First-principles data

r2SCAN run on a-InZnO (In:Zn = 2:1), O atom (bonded to 3 In and 1 Zn; 2.96 Å from the defect) at interstitial H (charge -1; as H on metal; nearest metals In at 1.7 Å, Zn at 1.8 Å, In at 2.1 Å, In at 3.3 Å and In at 3.4 Å) (remark: such values missed their lab check; a learned potential made the glass; usually not the lowest form at this charge) finished: ¹⁷O quadrupolar coupling constant C_Q = -1.04 MHz, ηQ = 0.57
RPBE//r²SCAN+rVV10 run on hydroxylated monoclinic HfO₂(-111) surface with terminal and bridging OH densities of 2.3 and 2.3 nm⁻², respectively, reaction O-H* + O-Hf(OtBu)3* → (O)2Hf(OtBu)2* + tBuOH (later ligand exchange; following O-H* + Hf(OtBu)4 → O-Hf(OtBu)3* + tBuOH; the grafted Hf is bonded to two O of the surface), 1.31 nm² cell (remark: not checked against measurements; may be largely strain) finished: pre-desorption reaction energy (to adsorbed products) = 1.12 eV
HSE06 run on cubic diamond (carbon), Si–Mg defect pair (Si_C–Mg_C), charge +1, spin 1/2, about Cs symmetry, nucleus: C with 4 C at 1.52 to 1.55 Å, 2.34 Å from the atom with the most spin, mean of 2 alike (remark: probably depends on the cell's size) finished: ¹³C hyperfine tensor eigenvalue with the smallest absolute value = 7.85 MHz, middle principal component of the carbon-13 HFC tensor (ordered by magnitude) = 7.99 MHz, ¹³C hyperfine principal value Azz (largest in magnitude) = 22.8 MHz, core polarisation term of the ¹³C isotropic HFCC = -5.12 MHz
r2SCAN run on Al₇BN₈ in No. 8, W-on-B substitution (W_B), an ordered alloy (remark: the spin is unsure) finished: unpaired-spin count for q = +3 = 0.0, unpaired-spin count for q = +2 = 1, unpaired-spin count for q = +1 = 2, unpaired-spin count for q = -1 = 4, local magnetic moment on the W atom in charge state +2, within its PAW sphere = 0.78 μB, local magnetic moment on the W atom in charge state +1, within its PAW sphere = 1.57 μB
r²SCAN+rVV10 run on β-ZrF₄(100) plus one ZrF₄ formula unit, reaction Zr(HCOO)2* + 2 F* → ZrF2(HCOO)2(g) at the added Zr atom (originally bonded to 6 F), 1.54 nm² cell (remark: not checked against measurements) finished: energy change on desorption of the etch product = 3.36 eV
HSE06 on r²SCAN+rVV10 geometries run on antipolar orthorhombic (Pbca) HfO2 with Gd on 12.5% of the cation sites and compensating vacancies on 3.12% of the O sites, clamped to the polar phase's (111) plane at 0% biaxial strain, in its own lowest orientation, one quasi-random Hf28Gd4O62 cell (remark: not checked against measurements; 4f levels left out) finished: computed bandgap (counting any defect levels) = 5.44 eV
PBEsol on rescaled r²SCAN geometries run on niobium (Nb) in No. 229, free-standing [100] NW (diameter 0.46 nm), 3 atoms per repeat (remark: this method missed its lab check on elements' work functions) finished: WF = 3.56 eV
PBE0-D3(BJ) on r²SCAN+rVV10 geometries run on HfAl₂O₅ in the amorphous state, reaction Hf-O + NH3 → Hf-NH2 + H-O of one molecule with one Hf-O bond, at one 3.89 Å bond picked for a low transition state, with the attacked Hf bonded to 6 O, and the leaving O to 1 Al and 2 Hf at angles of 64°, 67° and 134° to the bond (remark: the same calculation in r2SCAN+rVV10 missed its lab check on reaction energies; a learned potential made the glass; other bonds change too; the search is unsure in glasses with a metal; the attacked bond doesn't fully break; counted from a lower form of the glass) finished: energy change on reaction, starting from the free gas and the gas-free glass (negative when favoured) = -0.46 eV
r2SCAN run on amorphous 2:1:2 indium-gallium-zinc oxide, Zn atom (bonded to 5 O; to 4 O without the defect; 2.68 Å from the defect) at interstitial H (charge -1; as a hydroxyl; nearest metals In at 2.7 Å, Zn at 2.7 Å, Zn at 2.7 Å, Ga at 2.9 Å and Zn at 3.0 Å) (remark: such values missed their lab check; a learned potential made the glass; metals trap two of the electrons, and in HSE06 such forms are almost never as stable as charge +1; includes a lasting rearrangement of the glass) finished: ⁶⁷Zn quadrupolar coupling constant C_Q = 27.3 MHz, ηQ = 0.12
r²SCAN+rVV10//rev-vdW-DF2 run on CO on Si-terminated tetragonal WSi₂(112) at an initial Si adatom coverage of 14.5 × 10¹⁴ cm⁻², 1.24 nm² cell (remark: the same calculation in rev-vdW-DF2 missed its lab check on clean surfaces; the surface itself rearranges; the search may have missed a lower arrangement of the layer) finished: adsorbate binding energy (negative = attractive) = -1.46 eV, change in adsorption energy relative to the clean surface (positive = weaker binding) = -0.63 eV
r2SCAN run on amorphous 1:2:1 indium-gallium-zinc oxide, 12 O atoms (those within 4 Å of the defect) at an O vacancy (charge +2; the missing O was bonded to 1 In and 2 Zn; nearest metals Zn at 2.0 Å, In at 2.0 Å, Zn at 2.1 Å, Ga at 3.5 Å and In at 3.7 Å) (remark: not checked against measurements; a learned potential made the glass; includes a lasting rearrangement of the glass; without the cell's charged background, about 0.2 eV higher per unit of positive charge) finished: average initial-state O 1s BE shift vs. the same atoms in the defect-free cell = 0.26 eV
HSE06-D3(BJ)//r²SCAN+rVV10 with a ωB97M-V cluster correction run on α-quartz SiO2(10-10) with 7.6 vicinal silanols per nm², etch step (*O)SiF3 + H2O(g) → *OH + SiF3(OH)(g) (H2O breaking the last Si-O back bond; once the site has reacted with 2 HF), 1.31 nm² cell (remark: not checked against measurements) finished: adsorption energy of the pre-reaction complex (negative if exothermic) = -0.68 eV, E(separated products) − E(separated reactants) = 0.15 eV, relative energy of the adsorbed product state (separated reactants = 0) = -0.63 eV, desorption energy of the gas-phase product = 0.78 eV
RPBE//rev-vdW-DF2 run on the reaction CH3N(C)CHCNC* → CH3N(C)CHC* + CN* on Co(0001) finished: Ea from the adsorbed reactant = 0.60 eV
PBEsol ΔSCF on HSE06 geometries run on GaN with Si₃N₄ films on its polar faces, Ga atom (bonded to 3 N at 1.87 to 1.89 Å and 1 H at 1.95 Å; bonded to the added H; 3.3 Å into the GaN from the interface at the N face (000-1) of GaN) at interstitial H (charge +1; 5.2 Å into the GaN from the interface at the N face (000-1) of GaN) in a stack (remark: atoms' shifts narrowly missed their lab check; one small model of the interface) finished: Ga 2p core-level shift relative to the mean binding energy inside defect-free GaN = 1.21 eV, Ga 2p binding energy shift due to initial-state effects, relative to the line averaged over the GaN interior before the defect is introduced = 1.32 eV, final-state contribution to the Ga 2p binding-energy shift relative to the mean line inside defect-free GaN = -0.11 eV
r²SCAN+rVV10 run on isolated Pd adatom at a close-packed step edge of Rh(100) (remark: this method missed its lab check on barriers; the program warned about an electronic state; the slab's magnetism may be an artefact) finished: upper-terrace diffusion barrier (hopping) = 0.820 eV, Ea for hopping along the step foot = 0.528 eV, downhill hopping barrier across the step, from the upper edge = 1.143 eV, additional step-edge barrier for hopping down, taken as descent saddle energy minus terrace saddle energy = 0.372 eV, step-descent barrier by exchange, from the upper step edge = 1.308 eV, ESB for descent by exchange (descent transition state relative to terrace transition state) = 0.538 eV
r2SCAN run on a-InGaO (In:Ga = 3:1), O atom (bonded to 2 In and 1 Ga; to 1 In and 2 Ga without the defect; 2.62 Å from the defect) at interstitial H (charge -1; as a hydroxyl; nearest metals In at 2.6 Å, In at 2.6 Å, In at 2.7 Å, In at 2.7 Å and In at 3.1 Å) (remark: such values missed their lab check; a learned potential made the glass; metals trap two of the electrons, and in HSE06 such forms are almost never as stable as charge +1; includes a lasting rearrangement of the glass) finished: ¹⁷O quadrupolar coupling constant C_Q = 4.93 MHz, ηQ = 0.36
HISS run on near-interface O vacancy complexed with 2 H atoms at Al₂O₃/GaN(0001), 1.1 Å into the amorphous Al2O3 from interface 1, the Ga face, (0001), of GaN against Al2O3 (remark: one site in one model; not checked against measurements) finished: energy required to remove 2 H as free atoms, with the charge staying at 0 = 5.52 eV, binding energy relative to 2 free H atoms (positive if bound), Fermi level at the CBM of GaN = 5.52 eV
r2SCAN run on amorphous In-Zn oxide (In:Zn = 1:2), O atom (neighbours Zn at 1.92 Å (which has 4 O), Zn at 1.97 Å (4 O), Zn at 1.99 Å (4 O), In at 2.22 Å (6 O); 3.55 Å from the defect) at an O vacancy (charge 0; the missing O was bonded to 4 Zn; nearest metals Zn at 1.6 Å, Zn at 1.7 Å, Zn at 1.8 Å, Zn at 2.4 Å and Zn at 3.4 Å) (remark: not checked against measurements; a learned potential made the glass; with the core hole its sign may differ) finished: O 1s binding energy shift in the initial-state approximation, relative to the O mean in the pristine film = 0.09 eV, initial-state O 1s core-level shift (CLS) from the same atom's binding energy in the pristine structure = -0.12 eV
rev-vdW-DF2 run on bare rutile GeO₂(110), ordered monolayer of the carboxylic acid C9H18O2 (R-COOH → RCOO* + H*, R = octyl, H* on a surface anion), 4.2 molecules per nm², 3 per cell (remark: this kind of calculation missed its lab check; sensitive to the slab's thickness; such tilts were far too large; protons moved, so the layer isn't quite the equation's product) finished: average angle between the molecular tails and the surface normal = 47.7 deg
rev-vdW-DF2 run on Ru(acac)2(CO) adsorbed on Al/Ru-terminated RuAl(110), acac: acetylacetonate (remark: this method missed its lab check) finished: formation energy taking Ru(s), CH₄(g), H₂O(g) and H₂(g) as the reference states = 9.39 eV
detailed balance with unit sticking on optB88-vdW//rev-vdW-DF2 run on AlH2(MeCp) adsorbed on Al-terminated D023-ZrAl3(110) (remark: the same calculation in rev-vdW-DF2 missed its lab check on binding energies) finished: log10 of the rate constant for desorption in s⁻¹ at 200 °C = -7.9, log10 of the rate constant for desorption in s⁻¹ at 300 °C = -3.3, log10 of the rate constant for desorption in s⁻¹ at 400 °C = -0.1
HSE06 run on zinc-blende gallium arsenide, Au-on-Ga substitution (Au_Ga), net spin 1 μB at charge -1 and 0 μB at charge -2 (remark: such barriers missed their lab check, and real ones can be far lower) finished: classical barrier to electron trapping by the defect in charge state -1, from configuration-coordinate curves = 0.55 eV, Marcus electron-capture barrier, q = -1 = 0.51 eV, hole capture barrier from Marcus theory (initial charge state -2) = 0.78 eV
rev-vdW-DF2 run on SiI₂N(CH₃)₂* → N(CH₃)₂* + SiI₂* on the Si-terminated HfSi(210) surface (b < c < a) (remark: this method missed its lab check; only an estimate, as no saddle converged) finished: Ea from the adsorbed reactant = 0.29 eV
RPBE//r²SCAN+rVV10 run on hydroxylated β-Ga2O3(010), with 5.8 terminal OH and 5.8 bridging OH per nm², reaction O-H* + WF6 → O-WF5* + HF (first ligand exchange), 1.37 nm² cell (remark: not checked against measurements) finished: energy of reaction between isolated reactants and isolated products = 0.25 eV, E_rxn at the most stable site found (separated products vs. separated reactants) = -0.02 eV, energy change from separated reactants to products still adsorbed on the surface = -0.01 eV, E_des of the gaseous product = 0.26 eV
RPBE//r²SCAN+rVV10 run on six-coordinate site of α-AlF₃(01-12), reaction Al* + NH3(g) → Al(NH3)* at a top Al atom (originally bonded to 6 F), 1.92 nm² cell (remark: not checked against measurements; a state may be metastable) finished: reaction energy of ligand uptake = -1.16 eV
rev-vdW-DF2//r²SCAN+rVV10 run on otherwise clean Si(111)-2×2 with adatoms, reaction I* + H* → HI(g) (recombinative desorption) at an adatom and the nearest rest atom (Si-I and Si-H), 1.54 nm² cell (remark: r2SCAN+rVV10 missed its lab check on barriers; no saddle was found) finished: activation energy = 2.47 eV
r²SCAN ΔSCF on r²SCAN+rVV10 geometries run on (2×2)-O_fcc/Ir(111) at θ_O = 0.25, C atom (bonded to 3 H and C; one of 3 alike) of intact adsorbed tBuOH, coverage 0.98 per nm² (remark: its lab check passed, but had no case like this; the hole is probably overscreened in this small cell) finished: C 1s binding energy (referenced to the Fermi level, calibrated to one measured line) = 284.41 eV
r²SCAN+rVV10//rev-vdW-DF2 run on AlH3(N(CH3)3) adsorbed on Al/Sc-terminated Al3Sc(111) precovered with 2.5 Me-amd per nm², 2.03 nm² cell, Me-amd: N,N'-dimethylacetamidinate (remark: the same calculation in rev-vdW-DF2 missed its lab check on clean surfaces; the layer rearranges into a higher form than its reference, and a lower one may exist; it may split as it lands; an adsorbed state may be short-lived; the clean surface's cell may differ in width) finished: change in adsorption energy relative to the clean surface (positive = weaker binding) = 0.53 eV
RPBE//rev-vdW-DF2 run on Al(C₂H₅)I₂ on the θ-CuAl₂(101) surface terminated by Al and Cu (remark: the same calculation in rev-vdW-DF2 missed its lab check; some starts fell apart, so it may be short-lived) finished: adsorbate binding energy (negative = attractive) = -0.77 eV, formation energy taking Al(s), CH₄(g), HI(g) and H₂(g) as the reference states = -1.09 eV
ωB97M-V//ωB97X-D3(BJ) run on gas-phase dissociation Pt(OH)(Me-amd) → Pt(Me-amd) + OH, Me-amd: N,N'-dimethylacetamidinato (remark: not checked against measurements) finished: BDE at 0 K = 4.10 eV
LAK on r²SCAN geometries run on amorphous 10:1:1 indium-gallium-zinc oxide, In atom (bonded to 6 O; 3.28 Å from the defect) at an O vacancy holding one H (charge -1; as H on metal; the missing O was bonded to 4 In; nearest metals In at 2.0 Å, In at 2.0 Å, In at 2.5 Å, In at 2.5 Å and Zn at 3.4 Å) (remark: such values missed their lab check, which had only other elements; a learned potential made the glass; it may ionize in a larger cell; metals trap two of the electrons, and in HSE06 such forms are almost never as stable as charge +1) finished: ¹¹⁵In C_Q = 178 MHz
RPBE//rev-vdW-DF2 run on *CH₂CN → *CHCN + *H on the Co/Si-terminated CoSi₂(110) facet (remark: not checked against measurements) finished: energy of reaction with all species adsorbed separately = 0.29 eV